Cs2NbVO6 [P21/m] by r2SCAN+rVV10 → formation energy -2.62 eV/atom